{"compound": "cubic VIrCoGa", "space_group": "F-43m", "system": "neutral Ga vacancy (Vac_Ga), 32-atom cell, from the pure elements", "method": "MACE-MPA-0 (machine-learned potential)", "E_f [eV]": 1.69}
{"compound": "monoclinic InGa₇Se₄S₄", "space_group": "Pm", "system": "neutral Ga self-interstitial (Gaᵢ), 32-atom cell, from the pure elements", "method": "r2SCAN+D3(BJ)-ATM", "E_f [eV]": 2.16}
{"compound": "tetragonal Y₂Ir₃NiAl₄", "space_group": "P-4m2", "system": "neutral antisite Ni on the Y sublattice (Ni_Y), 30-atom cell, from the pure elements", "method": "PET-OMat-S (machine-learned potential)", "E_f [eV]": 3.50}
{"compound": "rhombohedral Ti₂WNb₂C₅", "space_group": "R3m", "system": "neutral C vacancy (V_C) (next to 6 Nb), 40-atom cell, from the pure elements", "method": "MACE-MPA-0 (machine-learned potential)", "E_f [eV]": 0.10}
{"compound": "orthorhombic LaPSe", "space_group": "Pnma", "system": "neutral P vacancy (V_P), 24-atom cell, from the pure elements", "method": "SevenNet-l3i5 (machine-learned potential)", "E_f [eV]": 0.57}
{"compound": "tetragonal Ba₂ScPd₄Sn₃", "space_group": "P-4m2", "system": "neutral antisite Pd on the Sn sublattice (Pd_Sn) (5-fold site), 30-atom cell, from the pure elements", "method": "optB88-vdW", "remark": "doubtful: it includes the strain energy of another functional's geometry", "E_f [eV]": 0.76}
{"compound": "tetragonal Ca₂Sc₂Sb₂P", "space_group": "I4/mmm", "system": "neutral Sc vacancy (V_Sc), 35-atom cell, from the pure elements", "method": "r2SCAN", "E_f [eV]": 0.73}
{"compound": "trigonal Y₃GeTe₂", "space_group": "P-3m1", "system": "neutral interstitial H (Hᵢ), 24-atom cell, from the pure elements", "method": "r2SCAN", "E_f [eV]": 0.07}
{"compound": "rhombohedral Ba₂PtSi", "space_group": "R3m", "system": "neutral Pt vacancy (V_Pt), 28-atom cell, from the pure elements", "method": "PBEsol", "E_f [eV]": 2.47}
{"compound": "HfMoSb4", "space_group": "Cm", "system": "neutral Mo-on-Hf antisite, 48-atom cell, from the pure elements", "method": "r2SCAN", "E_f [eV]": 1.72}
{"compound": "monoclinic Pd₆Ag₅Sn", "space_group": "P2/m", "system": "neutral antisite Sn on the Ag sublattice (Sn_Ag) (next to 2 Ag, 8 Pd and 2 Sn), 24-atom cell, from the pure elements", "method": "r2SCAN", "E_f [eV]": -0.99}
{"compound": "Zn4SSe2Te", "space_group": "I-4", "system": "neutral Zn-on-S antisite, 32-atom cell, from the pure elements", "method": "PET-OMat-S+D3(BJ) (machine-learned potential)", "E_f [eV]": 4.38}
{"compound": "tetragonal SrScPd₂Al", "space_group": "I-4m2", "system": "neutral interstitial O (Oᵢ), 25-atom cell, from the pure elements", "method": "r2SCAN", "E_f [eV]": -3.99}
{"compound": "monoclinic La₂RhPdGe₄", "space_group": "Pm", "system": "neutral La vacancy (V_La) (next to 10 Ge, 4 Pd and 1 Rh), 32-atom cell, from the pure elements", "method": "r2SCAN", "E_f [eV]": 4.80}
{"compound": "Li2Cd2PSb", "space_group": "R3m", "system": "neutral Li-on-Cd antisite (next to 6 Li, 3 P and 1 Sb), 24-atom cell, from the pure elements", "method": "PBEsol", "E_f [eV]": -0.65}
{"compound": "tetragonal Zr₂RuGa₈", "space_group": "P4/mmm", "system": "neutral antisite Ru on the Zr sublattice (Ru_Zr), 44-atom cell, from the pure elements", "method": "PBEsol", "E_f [eV]": 2.90}
{"compound": "trigonal TaNbCo₈Al₂", "space_group": "P3m1", "system": "neutral Co vacancy (V_Co) (site 2 of 4), 36-atom cell, from the pure elements", "method": "SevenNet-l3i5 (machine-learned potential)", "E_f [eV]": 1.34}
{"compound": "cubic Ti₄As₃", "space_group": "I-43d", "system": "neutral antisite Ti on the As sublattice (Ti_As), 28-atom cell, As-rich", "method": "LDA", "remark": "doubtful: it includes the strain energy of another functional's geometry", "E_f [eV]": 5.10}
{"compound": "tetragonal Mg₂AuIn", "space_group": "P4/mmm", "system": "neutral interstitial B (Bᵢ), 32-atom cell, from the pure elements", "method": "optB88-vdW", "remark": "doubtful: it includes the strain energy of another functional's geometry", "E_f [eV]": 2.28}
{"compound": "orthorhombic ordered ZnSe₀.₇₅Te₀.₂₅", "space_group": "Pmm2", "system": "neutral Te vacancy (V_Te), 32-atom cell, from the pure elements", "method": "SCAN+rVV10", "remark": "doubtful: it includes the strain energy of another functional's geometry", "E_f [eV]": 1.92}
{"compound": "cubic VWMoRu", "space_group": "F-43m", "system": "neutral W vacancy (Vac_W), 32-atom cell, from the pure elements", "method": "HSE06", "remark": "doubtful: it includes the strain energy of another functional's geometry", "E_f [eV]": 1.17}
{"compound": "tetragonal SrAl₂Te₄", "space_group": "I422", "system": "neutral Te vacancy (V_Te), 28-atom cell, from the pure elements", "method": "MACE-MPA-0 (machine-learned potential)", "E_f [eV]": 2.70}
{"compound": "hexagonal Zr₅In₃", "space_group": "P6₃/mcm", "system": "neutral antisite In on the Zr sublattice (In_Zr) (8-fold site), 32-atom cell, Zr-rich", "method": "HSE06", "remark": "doubtful: it includes the strain energy of another functional's geometry", "E_f [eV]": 1.41}
{"compound": "rhombohedral Ag₇In₆", "space_group": "R-3m", "system": "neutral Ag vacancy (V_Ag) (6-fold site), 26-atom cell, Ag-rich", "method": "r2SCAN+SOC", "remark": "doubtful: it includes the strain energy of another functional's geometry", "E_f [eV]": 0.53}
{"compound": "tetragonal Y₂AgCu₄Ga₃", "space_group": "P-4m2", "system": "neutral Y vacancy (V_Y), 30-atom cell, from the pure elements", "method": "LDA", "remark": "doubtful: it includes the strain energy of another functional's geometry", "E_f [eV]": 4.20}
{"compound": "tetragonal La₂MnZnN", "space_group": "P4/mmm", "system": "neutral Zn vacancy (V_Zn), 30-atom cell, from the pure elements", "method": "r2SCAN+rVV10", "remark": "doubtful: it includes the strain energy of another functional's geometry", "E_f [eV]": 1.15}
{"compound": "BaBiSe3", "space_group": "P-1", "system": "neutral Se-on-Bi antisite, 30-atom cell, from the pure elements", "method": "r2SCAN", "E_f [eV]": 1.95}
{"compound": "monoclinic ordered AlP₀.₆As₀.₄", "space_group": "C2", "system": "neutral P vacancy (V_P) (site 2 of 2), 30-atom cell, from the pure elements", "method": "r2SCAN", "E_f [eV]": 4.58}
{"compound": "monoclinic CdZn₅S₅Se", "space_group": "Cm", "system": "neutral S self-interstitial (Sᵢ), 36-atom cell, from the pure elements", "method": "WC", "remark": "doubtful: it includes the strain energy of another functional's geometry", "E_f [eV]": 1.52}
{"compound": "CsCu4S3", "space_group": "P4/mmm", "system": "neutral Cu vacancy, 32-atom cell, from the pure elements", "method": "SevenNet-l3i5 (machine-learned potential)", "E_f [eV]": 0.29}
{"compound": "monoclinic Mg₃Zn₄O₇", "space_group": "C2", "system": "neutral O vacancy (V_O) (site 2 of 4), 28-atom cell, from the pure elements", "method": "HSE06", "remark": "doubtful: it includes the strain energy of another functional's geometry", "E_f [eV]": 4.49}
{"compound": "hexagonal BaAuSb", "space_group": "P6₃/mmc", "system": "neutral antisite Au on the Sb sublattice (Au_Sb), 24-atom cell, from the pure elements", "method": "AM05", "remark": "doubtful: it includes the strain energy of another functional's geometry", "E_f [eV]": 1.14}